Simulation summary

According to DFT (r2SCAN), a freestanding 0.44 nm (112) film of tetragonal NbP [I4_1md] (4 atomic layers, unlike faces with the top one Nb-terminated, 300 K, current along [1-10]) (remark: not checked against measurements) has a ballistic conductance per width (Fermi level shifted by -0.2 eV) of 2.27 G₀/nm, a ballistic conductance per width (Fermi level shifted by -0.1 eV) of 0.902 G₀/nm, a ballistic conductance per width (Fermi level shifted by +0.1 eV) of 0.713 G₀/nm and a ballistic conductance per width (Fermi level shifted by +0.2 eV) of 1.68 G₀/nm. At the DFT (r2SCAN) level, an O atom (bonded to 1 In and 2 Ga; 3.32 Å from the defect) at an O vacancy (charge 0; the missing O was bonded to 3 In and 1 Ga; nearest metals In at 1.3 Å, Ga at 2.0 Å, In at 2.4 Å, In at 2.5 Å and Zn at 3.1 Å) in amorphous In-Ga-Zn oxide (In:Ga:Zn = 1:2:1) (remark: such values missed their lab check; a learned potential made the glass) shows a quadrupole coupling C_Q of ¹⁷O of 5.55 MHz and a field-gradient asymmetry η of 0.31. At the DFT (r2SCAN) level, a Ga atom (bonded to 4 O; 2.37 Å from the defect) at interstitial H (charge -1; as H on metal; nearest metals Zn at 1.7 Å, In at 1.9 Å, Ga at 2.4 Å, Zn at 3.2 Å and In at 3.3 Å) in amorphous In-Ga-Zn-O (In:Ga:Zn = 3:1:2) (remark: such values missed their lab check; a learned potential made the glass; usually not the lowest form at this charge) shows a quadrupole coupling C_Q of ⁷¹Ga of -17.0 MHz and a field-gradient asymmetry η of 0.34. According to HSE06 ΔSCF on r²SCAN geometries, the H_i–V_N complex in beta-Si3N4 [P6_3/m] (charge -2, on the N site with 3 Si at 1.73 to 1.74 Å, atom: N with 3 Si at 1.69 to 1.95 Å, 2.5 Å from the defect) (remark: such values missed their lab check) has a core-level N 1s binding-energy shift (relative to the same site in the perfect crystal) of -2.12 eV and a core-level N 1s binding-energy shift (relative to the mean over N's sites in the perfect crystal) of -2.02 eV. At the HSE06 on r²SCAN geometries level, an O atom (bonded to 4 In; 2.96 Å from the defect) at an O vacancy (charge 0; the missing O was bonded to 3 In; nearest metals In at 1.7 Å, In at 2.0 Å, In at 2.1 Å, In at 3.7 Å and In at 3.7 Å) in amorphous indium-gallium oxide (3:1 In:Ga) (remark: such values missed their lab check; a learned potential made the glass; the structure isn't a minimum in HSE06; it may ionize in a larger cell) shows a quadrupole coupling C_Q of ¹⁷O of 3.36 MHz. At the PBEsol on HSE06 geometries level, a Si dangling bond (backed by three C) with added F (charge 0; 0.1 Å into the 4H-SiC from the interface at the Si face (0001) of 4H-SiC; nearest its centre are Si at 0.8 Å, F at 0.8 Å and C at 2.2 Å) in a stack of SiO2 on the {0001} faces of 4H-SiC (structural model 2) (remark: atoms' shifts narrowly missed their lab check; one small model of the interface) shows an initial-state Si 2p binding-energy shift caused by the defect (one atom 3.6 Å from the defect's centre) of 0.02 eV, an initial-state Si 2p binding-energy shift caused by the defect (mean over 2 atoms 3.7 Å from the defect's centre) of 0.06 eV and an initial-state C 1s binding-energy shift caused by the defect (one atom 3.8 Å from the defect's centre) of 0.05 eV. At the scalar-relativistic Hartree-Fock level, an isolated neutral He–Zr atom pair (lowest electronic state found, relative to the separate atoms) (remark: not checked against measurements) shows an interaction energy (0.3 Å apart) of 728.2 eV, an interaction energy (0.35 Å apart) of 526.2 eV, an interaction energy (0.4 Å apart) of 386.3 eV, an interaction energy (0.45 Å apart) of 286.3 eV, an interaction energy (0.5 Å apart) of 214.3 eV and an interaction energy (0.6 Å apart) of 124.9 eV. According to RPBE//r²SCAN+rVV10, the reaction CHO2* + H2 → HCOOH + H* at a full inhibitor layer of HCOOH (bound by HCOOH → CHO2* + ½ H2; 6.7 per nm²) on bare Cu(111) (1.48 nm² cell) (remark: r2SCAN+rVV10 missed its lab check on layers' densities and losses) has an activation barrier (from the adsorbed state) of 0.61 eV, a transition-state energy (relative to the separated reactants) of 0.63 eV, a reaction energy (from the separated reactants to the adsorbed products) of -0.58 eV, a reaction energy (from the separated reactants to the separated products) of -0.54 eV and a desorption energy of the gaseous product of 0.04 eV. According to PBE0-D3(BJ)//ωB97X-D3(BJ), the gas-phase dissociative ionization e⁻ + Hf(NMe2)3(NEtMe) → Hf(NMe2)2(NEtMe) + NMe2⁺ + 2 e⁻ (remark: not checked against measurements; a ground state's spin is unsure; the ion is taken intact, though it has a lower isomer) has a thermochemical threshold energy at 0 K of 12.66 eV. At the PBEsol (partly with r²SCAN force constants) + T-matrix and Boltzmann transport level, the indium monovacancy (V_In) in zinc-blende InAs (charge -3, no free-carrier scattering) (remark: the same calculation in r2SCAN missed its lab check on dopants that give free carriers; the defect's scattering is probably a little low; from a small supercell, whose images affect the defect strongly; the host's gap nearly or wholly closes in this functional; a lower structure may have been missed; this charge state may not be the stable one) shows a lattice thermal conductivity at 300 K (1e17 defects/cm³) of 20.7 W/(m K), a lattice thermal conductivity at 300 K (1e18 defects/cm³) of 19.8 W/(m K), a lattice thermal conductivity at 300 K (1e19 defects/cm³) of 15.1 W/(m K), a lattice thermal conductivity at 300 K (1e20 defects/cm³) of 7.19 W/(m K) and a lattice thermal conductivity at 300 K (1e21 defects/cm³) of 2.69 W/(m K). At the DFT (r2SCAN) level, an O atom (bonded to 3 In and 1 Ga at 1.84 to 2.35 Å) in amorphous In-Ga-Zn oxide (In:Ga:Zn = 3:1:1) (defect-free, quenched sample 2) (remark: such values missed their lab check; a learned potential made the glass; the sign means little, as η is near 1) shows a quadrupole coupling C_Q of ¹⁷O of 1.66 MHz and a field-gradient asymmetry η of 0.90. According to rev-vdW-DF2 with spin-orbit coupling, the ML WS2/ML Ga2S3 vdW heterostructure (Ga2S3 in the polar α-In2Se3 phase) (2×2 on √3×√3 cells, rotated by 30°, the polar layer strained to fit, the polar layer's dipole away from WS2, which lies on its sixfold side) (remark: not checked against measurements) has a valence band offset (WS2's edge minus the polar layer's) of 1.273 eV, a valence band edge of WS2 relative to the vacuum below the polar layer of -4.396 eV, a conduction band offset (WS2's edge minus the polar layer's) of 1.260 eV and a conduction band edge of WS2 relative to the vacuum below the polar layer of -2.779 eV. At the DFT-PBEsol level, zinc blende Al0.67Sc0.33N doped with 12.5% La on the cation sites (stress-free, one quasi-random Al26Sc16La6N48 cell) (remark: not checked against measurements) shows a lattice constant a of 4.666 Å. At the harmonic transition-state theory on optB88-vdW//rev-vdW-DF2 level, the fragmentation of surface-bound Mo(NH2)(CO)2 into surface-bound Mo(CO)2 and NH2 on the (001) face of beta-Mo2N terminated by molybdenum and nitrogen (remark: the same calculation in rev-vdW-DF2 missed its lab check on barriers; the surface itself rearranges) shows a log10 of the forward rate constant in s⁻¹ (200 °C) of -1.6, a log10 of the forward rate constant in s⁻¹ (300 °C) of 0.9, a log10 of the forward rate constant in s⁻¹ (400 °C) of 2.7 and a log10 of the backward rate constant in s⁻¹ (300 °C, per site at unit coverages) of 4.3. According to DFT (r2SCAN), an O atom (bonded to 1 In, 1 Ga and 1 Zn; 3.40 Å from the defect) at an O vacancy (charge 0; the missing O was bonded to 1 Ga and 2 Zn; nearest metals Ga at 1.4 Å, Zn at 1.8 Å, Zn at 1.9 Å, Ga at 2.9 Å and Ga at 3.0 Å) in non-crystalline InGaZnO4 formed by cooling at 3 kelvin per picosecond (remark: not checked against measurements; a learned potential made the glass; with the core hole its sign may differ) has an initial-state O 1s binding-energy shift (relative to its element's mean in the defect-free film) of -0.59 eV and an initial-state O 1s binding-energy shift (relative to the same atom without the defect) of -0.16 eV. According to rev-vdW-DF2//r²SCAN+rVV10, Sn(NMe2)4 adsorbed on bare AlN(10-10) (coverage 0.59 per nm², reacted: split into SnC4H12N2 (on Al and N), C2H6N (on Al and N) and C2H6N (on Al), 2 Sn-N and 1 C-H bonds opened and 1 N-H bond formed) (remark: not checked against measurements; other products may be lower) has a reactive adsorption energy from the gas (negative if exothermic) of -6.11 eV. At the optB88-vdW//rev-vdW-DF2 level, the reaction CH3* + O* → CH2* + OH* on the Ru(0001) surface (remark: the same calculation in rev-vdW-DF2 missed its lab check) shows an activation barrier from the separately adsorbed reactants of 1.56 eV. At the r²SCAN with spin–orbit coupling level, tetragonal PtTl2 [I4/mcm] (r2SCAN structure) shows a ballistic conductance per area (across the (001) plane) of 0.361 ×10¹⁵ S/m², a ballistic conductance per area (across the (100) plane) of 0.453 ×10¹⁵ S/m², a ballistic conductance per area (across the (110) plane) of 0.427 ×10¹⁵ S/m², a ballistic conductance per area (across the (101) plane) of 0.389 ×10¹⁵ S/m² and a ballistic conductance per area (across the (111) plane) of 0.411 ×10¹⁵ S/m². According to r²SCAN+rVV10, the reaction 1/2 Cl2(g) → Cl(surface) on Cl/Ag(100) with 6.0 Cl atoms nm⁻² adsorbed on the originally clean surface (1.33 nm² cell) (remark: this method missed its lab check) has a mean reaction energy (from zero up to this coverage) of -2.12 eV and a mean reaction energy (from 3.0 per nm² up to this coverage) of -2.07 eV. According to r²SCAN+rVV10, Ag adsorbed on free-standing monolayer 1T-SnS2 (remark: a carrier spreads over the cell; such values missed their lab check) has a transition level above valence band (0/-1) of 2.20 eV, a transition level below conduction band (0/-1) of -0.24 eV and a transition level relative to the vacuum level (0/-1) of -4.92 eV. According to RPBE ΔSCF on r²SCAN+rVV10 geometries, a Cl atom (bonded to Al of the surface) of the adsorbed product of the step MoCl5 → MoCl4* + Cl* on clean (111) surface of aluminum (coverage 0.91 per nm²) (remark: its lab check passed, but had no case like this; the product may have lower forms) has a core-level Cl 2p3/2 binding energy (from the Fermi level, calibrated to one measured line) of 198.03 eV. At the optB88-vdW//rev-vdW-DF2 level, the reaction CH2CH* → C2H2* + H* on Ni/Si-terminated NiSi(111) (remark: not checked against measurements) shows a reaction energy (each species adsorbed separately) of 0.24 eV. According to transition-state theory on rev-vdW-DF2//r²SCAN+rVV10 (no better than guessing on published processes), the initial uptake of MoCl5 after the inhibitor aniline (100 Pa; a full layer wherever it stays) on bare Mo(110) versus amorphous Ta2O5 with 4.7 OH per nm² (precursor at 10 Pa) (remark: this method missed its lab check on sticking probabilities; first steps on ideal surfaces, not a film's selectivity; one patch of a glass that a learned potential made; the limits are for a further step that takes 1 s or no time; the slab has a lower form; this approach missed its lab check on selectivity; uptake on Ta2O5 is rough) has a lower limit of log10 of the uptake rate on Mo(110) over that on Ta2O5 (250 °C) of 2.9, a lower limit of log10 of the uptake rate on Mo(110) over that on Ta2O5 (400 °C) of 2.0, a lower limit of log10 of the uptake rate on Mo(110) over that on Ta2O5 (550 °C) of 1.4, a upper limit of log10 of the uptake rate on Mo(110) over that on Ta2O5 (250 °C) of 16.3, a upper limit of log10 of the uptake rate on Mo(110) over that on Ta2O5 (400 °C) of 13.1 and a upper limit of log10 of the uptake rate on Mo(110) over that on Ta2O5 (550 °C) of 12.9. At the LAK + Boltzmann transport with a constant mean free path level, orthorhombic HfP2 [Pnma] (r2SCAN structure, axes b < a < c) (remark: the same calculation in r2SCAN missed its lab check; the mean Hall coefficient's sign depends on the scattering that is assumed; so anisotropic that a polycrystal's value can lie far from the mean) shows an apparent carrier density from the size of the mean Hall coefficient at 295 K of 1.23 ×10²² cm⁻³ and a Hall mobility at 295 K per nm of mean free path of 0.821 cm²/(V s). At the RPBE//rev-vdW-DF2 level, the MoO2I2/Mo(111) adsorption system (remark: the same calculation in rev-vdW-DF2 missed its lab check; a bond is so stretched that an adsorbate may be little more than its pieces; some starts fell apart, so it may be short-lived) shows an adsorption energy (negative if bound) of -5.27 eV and a formation energy (against Mo(s), HI(g), H2O(g) and H2(g)) of -6.10 eV. According to ωB97X-D3(BJ), a ligand-exchange intermediate for CuI(g) + BH3(g) → CuH(g) + BH2I(g) (singlet, with both the old and the new bonds, off the path) has a B-I distance (bond that the reaction forms) of 2.50 Å and a B-I Mayer bond order (bond that the reaction forms) of 0.59. At the transition-state theory on HSE06-D3(BJ)//r²SCAN+rVV10 level, the reaction C4H10O3P* + H2 → BuPO3H2 + H* at a full inhibitor layer of butylphosphonic acid (bound by BuPO3H2 + OH* → PC4H10O3* + H2O; 3.4 per nm²) on OH-terminated amorphous SiO2 (4.1 OH nm⁻²) (1.45 nm² cell, gas at 10 Pa) (remark: r2SCAN+rVV10 missed its lab check on layers' densities and losses; one patch of a glass that a learned potential made; the loss may only thin the layer; the slab has a lower form) shows a log10 of the net rate per site in s⁻¹, ignoring competing reactions (150 °C) of -15.0, a log10 of the net rate per site in s⁻¹, ignoring competing reactions (250 °C) of -11.9, a log10 of the net rate per site in s⁻¹, ignoring competing reactions (350 °C) of -9.9 and a log10 of the net rate per site in s⁻¹, ignoring competing reactions (450 °C) of -8.4. According to r²SCAN + Boltzmann transport with a constant mean free path, hexagonal LuPtSn [P-62m] (r2SCAN structure) (remark: this method missed its lab check; so anisotropic that a polycrystal's value can lie far from the mean) has an apparent carrier density from the size of the mean Hall coefficient at 295 K of 0.535 ×10²² cm⁻³ and a Hall mobility at 295 K per nm of mean free path of 4.44 cm²/(V s). According to DD-r²SCAN + one-dimensional multiphonon theory with HSE06 coupling, the point defect Cu_Hf in baddeleyite-type HfO2 (net spin 2 μB at charge +1 and 1 μB at charge 0) (remark: the same atoms are lower as another defect; the spin is unsure; the host also self-traps holes; from an extrapolated curve; near or past the s-wave limit, so it only shows fast capture; such values missed their lab check badly, and real capture can be far faster) has a direct multiphonon capture cross-section at 300 K (hole capture at charge 0) of 3e-14 cm². At the ωB97M-V//ωB97X-D3(BJ) level, the gas-phase dissociation GaH(OH)⁺ → Ga(OH)⁺ + H (remark: not checked against measurements) shows a dissociation energy at 0 K of 3.38 eV. At the RPBE on r²SCAN geometries level, vacancy-mediated Ru diffusion in tetragonal Nb4N3 [I4/mmm] (on Nb's site, paired with a vacancy of Nb) (remark: not checked against measurements; activation energies built on it missed their lab check) shows a migration barrier (within the (001) plane) of 3.03 eV, a upper bound on the migration barrier (in all three dimensions) of 3.66 eV and a top of the highest hop in which the guest moves (above the lowest guest-vacancy pair) of 2.26 eV. According to r²SCAN+rVV10, substitutional defect Pt_Te in an unsupported 2H-MoTe2 sheet one monolayer thick (remark: not checked against measurements) has a formation energy when neutral (from fcc Pt and solid Te) of 2.42 eV.